Within TASK, Sn₂S₂TeSe (No. 26) is found to have an onset of the high-absorption region (α ≥ 10/μm) of 2.243 eV, a 589 nm reflectivity of 27.86 %, an index of refraction at 589 nm of 3.192, an extinction coefficient at 589 nm of 0.353, an index of refraction at 193 nm of 2.382 and an extinction coefficient at 193 nm of 2.266. Within PBEsol0, La4Cu4S7O (R3m) is found to have an onset of the high-absorption region (α ≥ 10/μm) of 3.484 eV, a 589 nm reflectivity of 17.59 %, an index of refraction at 589 nm of 2.445, an extinction coefficient at 589 nm of 0.000, an index of refraction at 193 nm of 2.268 and an extinction coefficient at 193 nm of 1.323. Within DFT-r2SCAN, Be₃MgGe₄P₈ (No. 5) is found to have an onset of the high-absorption region (α ≥ 10/μm) of 2.667 eV, a 589 nm reflectivity of 32.18 %, an index of refraction at 589 nm of 3.621, an extinction coefficient at 589 nm of 0.059, an index of refraction at 193 nm of 1.730 and an extinction coefficient at 193 nm of 2.794. BiRh₂PS₂ (No. 4) was studied in WC, where its onset of the high-absorption region (α ≥ 10/μm) equals 1.183 eV, its 589 nm reflectivity equals 52.38 %, its index of refraction at 589 nm equals 4.541, its extinction coefficient at 589 nm equals 2.727, its index of refraction at 193 nm equals 1.548 and its extinction coefficient at 193 nm equals 1.838. TlHg₂CsTeSe₃ (No. 1) was studied in CAM-B3LYP, where its onset of the high-absorption region (α ≥ 10/μm) equals 4.874 eV, its 589 nm reflectivity equals 14.03 %, its index of refraction at 589 nm equals 2.197, its extinction coefficient at 589 nm equals 0.000, its index of refraction at 193 nm equals 2.424 and its extinction coefficient at 193 nm equals 1.348. Within DSH, AlNa₂BS₄ (No. 5) is found to have an onset of the high-absorption region (α ≥ 10/μm) of 6.048 eV, a 589 nm reflectivity of 13.00 %, an index of refraction at 589 nm of 2.128, an extinction coefficient at 589 nm of 0.000, an index of refraction at 193 nm of 3.484 and an extinction coefficient at 193 nm of 0.570. IrP2 (P21/c) was studied in GW (G₀W₀@r2SCAN), where its onset of the high-absorption region (α ≥ 10/μm) equals 2.446 eV, its 589 nm reflectivity equals 38.78 %, its index of refraction at 589 nm equals 4.301, its extinction coefficient at 589 nm equals 0.044, its index of refraction at 193 nm equals 2.378 and its extinction coefficient at 193 nm equals 2.708. WIn₃O₃F₃ (No. 146) was studied in DFT-r2SCAN, where its onset of the high-absorption region (α ≥ 10/μm) equals 2.378 eV, its 589 nm reflectivity equals 25.66 %, its index of refraction at 589 nm equals 3.054, its extinction coefficient at 589 nm equals 0.009, its index of refraction at 193 nm equals 1.852 and its extinction coefficient at 193 nm equals 0.943. NbScO₄ (No. 30) was studied in BEEF-vdW, where its onset of the high-absorption region (α ≥ 10/μm) equals 3.755 eV, its 589 nm reflectivity equals 18.45 %, its index of refraction at 589 nm equals 2.506, its extinction coefficient at 589 nm equals 0.000, its index of refraction at 193 nm equals 1.740 and its extinction coefficient at 193 nm equals 1.482. Within DFT-PBEsol, TlLaInCuCl6 (R3) is found to have an onset of the high-absorption region (α ≥ 10/μm) of 2.272 eV, a 589 nm reflectivity of 21.92 %, an index of refraction at 589 nm of 2.743, an extinction coefficient at 589 nm of 0.209, an index of refraction at 193 nm of 1.835 and an extinction coefficient at 193 nm of 1.298. Within DFT-HSE06, LiCaSb (Pnma) is found to have an onset of the high-absorption region (α ≥ 10/μm) of 2.305 eV, a 589 nm reflectivity of 36.19 %, an index of refraction at 589 nm of 4.009, an extinction coefficient at 589 nm of 0.207, an index of refraction at 193 nm of 1.100 and an extinction coefficient at 193 nm of 2.132. Zr₂CaSrO₆ (No. 31) was studied in DFT-HSE06, where its onset of the high-absorption region (α ≥ 10/μm) equals 5.883 eV, its 589 nm reflectivity equals 11.21 %, its index of refraction at 589 nm equals 2.006, its extinction coefficient at 589 nm equals 0.000, its index of refraction at 193 nm equals 2.752 and its extinction coefficient at 193 nm equals 0.472. Within HSEsol, GaInZn₂Ag₂S₆ (No. 1) is found to have an onset of the high-absorption region (α ≥ 10/μm) of 3.482 eV, a 589 nm reflectivity of 19.48 %, an index of refraction at 589 nm of 2.577, an extinction coefficient at 589 nm of 0.088, an index of refraction at 193 nm of 2.581 and an extinction coefficient at 193 nm of 1.301. Within DFT-PBEsol, VAg₂LiS₃Se (No. 8) is found to have an onset of the high-absorption region (α ≥ 10/μm) of 1.748 eV, a 589 nm reflectivity of 23.81 %, an index of refraction at 589 nm of 2.616, an extinction coefficient at 589 nm of 0.811, an index of refraction at 193 nm of 1.900 and an extinction coefficient at 193 nm of 1.182. Within optPBE-vdW, Rh₃CoAs₄P₄ (No. 1) is found to have an onset of the high-absorption region (α ≥ 10/μm) of 1.020 eV, a 589 nm reflectivity of 49.89 %, an index of refraction at 589 nm of 5.127, an extinction coefficient at 589 nm of 1.840, an index of refraction at 193 nm of 1.496 and an extinction coefficient at 193 nm of 2.438. Within DFT-PBEsol, TaLuO₄ (No. 88) is found to have an onset of the high-absorption region (α ≥ 10/μm) of 4.647 eV, a 589 nm reflectivity of 16.33 %, an index of refraction at 589 nm of 2.356, an extinction coefficient at 589 nm of 0.000, an index of refraction at 193 nm of 2.750 and an extinction coefficient at 193 nm of 0.804. Within DFT-PBEsol, SnZn₂SiN₄ (No. 31) is found to have an onset of the high-absorption region (α ≥ 10/μm) of 3.203 eV, a 589 nm reflectivity of 20.57 %, an index of refraction at 589 nm of 2.639, an extinction coefficient at 589 nm of 0.218, an index of refraction at 193 nm of 2.571 and an extinction coefficient at 193 nm of 1.228. Within DFT-r2SCAN, InBiO₃ (No. 33) is found to have an onset of the high-absorption region (α ≥ 10/μm) of 3.614 eV, a 589 nm reflectivity of 17.80 %, an index of refraction at 589 nm of 2.459, an extinction coefficient at 589 nm of 0.000, an index of refraction at 193 nm of 2.030 and an extinction coefficient at 193 nm of 1.511. Within DFT-PBEsol, Ag₃TeSe₂SF (No. 8) is found to have an onset of the high-absorption region (α ≥ 10/μm) of 1.310 eV, a 589 nm reflectivity of 28.45 %, an index of refraction at 589 nm of 2.892, an extinction coefficient at 589 nm of 1.010, an index of refraction at 193 nm of 2.154 and an extinction coefficient at 193 nm of 1.367. AlGa₂BiN₄ (No. 40) was studied in DFT-r2SCAN, where its onset of the high-absorption region (α ≥ 10/μm) equals 1.901 eV, its 589 nm reflectivity equals 34.88 %, its index of refraction at 589 nm equals 3.496, its extinction coefficient at 589 nm equals 1.123, its index of refraction at 193 nm equals 2.174 and its extinction coefficient at 193 nm equals 1.835. Au₄CsRbAs₂ (No. 22) was studied in DFT-r2SCAN, where its onset of the high-absorption region (α ≥ 10/μm) equals 1.514 eV, its index of refraction at 193 nm equals 1.418 and its extinction coefficient at 193 nm equals 1.104. NaSbSeS (P2/m) was studied in TASK, where its onset of the high-absorption region (α ≥ 10/μm) equals 2.484 eV, its 589 nm reflectivity equals 30.87 %, its index of refraction at 589 nm equals 3.498, its extinction coefficient at 589 nm equals 0.080, its index of refraction at 193 nm equals 1.084 and its extinction coefficient at 193 nm equals 2.203. Within r2SCAN+D3(BJ), PtTiHf₂S₈ (No. 10) is found to have an onset of the high-absorption region (α ≥ 10/μm) of 1.291 eV, a 589 nm reflectivity of 34.89 %, an index of refraction at 589 nm of 3.800, an extinction coefficient at 589 nm of 0.555, an index of refraction at 193 nm of 2.185 and an extinction coefficient at 193 nm of 1.454. Fe₂Si₇GeAs₃P₅ (No. 1) was studied in r2SCAN+rVV10, where its onset of the high-absorption region (α ≥ 10/μm) equals 2.014 eV, its 589 nm reflectivity equals 45.56 %, its index of refraction at 589 nm equals 5.064, its extinction coefficient at 589 nm equals 0.659, its index of refraction at 193 nm equals 1.563 and its extinction coefficient at 193 nm equals 3.123. Mo₃SiGe₅ (No. 5) was studied in DFT-r2SCAN, where its onset of the high-absorption region (α ≥ 10/μm) equals 0.933 eV, its 589 nm reflectivity equals 53.59 %, its index of refraction at 589 nm equals 5.041, its extinction coefficient at 589 nm equals 2.637, its index of refraction at 193 nm equals 2.195 and its extinction coefficient at 193 nm equals 3.587. Within DFT-HSE06, VAg₃S₃Se (No. 160) is found to have an onset of the high-absorption region (α ≥ 10/μm) of 2.350 eV, a 589 nm reflectivity of 24.35 %, an index of refraction at 589 nm of 2.946, an extinction coefficient at 589 nm of 0.081, an index of refraction at 193 nm of 1.795 and an extinction coefficient at 193 nm of 0.803. Within DFT-r2SCAN, HfZn₂O₄ (No. 55) is found to have an onset of the high-absorption region (α ≥ 10/μm) of 4.727 eV, a 589 nm reflectivity of 12.39 %, an index of refraction at 589 nm of 2.087, an extinction coefficient at 589 nm of 0.000, an index of refraction at 193 nm of 2.759 and an extinction coefficient at 193 nm of 1.304. La₂SSe₂ (No. 63) was studied in DFT-r2SCAN, where its onset of the high-absorption region (α ≥ 10/μm) equals 2.906 eV, its 589 nm reflectivity equals 25.48 %, its index of refraction at 589 nm equals 3.038, its extinction coefficient at 589 nm equals 0.039, its index of refraction at 193 nm equals 1.824 and its extinction coefficient at 193 nm equals 1.870. Within DFT-r2SCAN, PbSn₂Ge₂STe₄ (No. 1) is found to have an onset of the high-absorption region (α ≥ 10/μm) of 1.171 eV, a 589 nm reflectivity of 59.31 %, an index of refraction at 589 nm of 4.640, an extinction coefficient at 589 nm of 3.716, an index of refraction at 193 nm of 1.202 and an extinction coefficient at 193 nm of 1.722. Within rev-vdW-DF2, SnSTe (No. 14) is found to have an onset of the high-absorption region (α ≥ 10/μm) of 1.271 eV, a 589 nm reflectivity of 36.48 %, an index of refraction at 589 nm of 3.290, an extinction coefficient at 589 nm of 1.522, an index of refraction at 193 nm of 1.638 and an extinction coefficient at 193 nm of 1.879. Within TASK, UMnO4 (Imma) is found to have an onset of the high-absorption region (α ≥ 10/μm) of 0.962 eV, a 589 nm reflectivity of 18.64 %, an index of refraction at 589 nm of 2.224, an extinction coefficient at 589 nm of 0.735, an index of refraction at 193 nm of 1.895 and an extinction coefficient at 193 nm of 0.831. Within TPSSh, chalcopyrite CdGeAs₂ (No. 122) is found to have an onset of the high-absorption region (α ≥ 10/μm) of 1.726 eV, a 589 nm reflectivity of 43.02 %, an index of refraction at 589 nm of 4.090, an extinction coefficient at 589 nm of 1.675, an index of refraction at 193 nm of 1.462 and an extinction coefficient at 193 nm of 2.457. In experiments on it, the refractive index is 3.4 (crystalline, long-wavelength limit).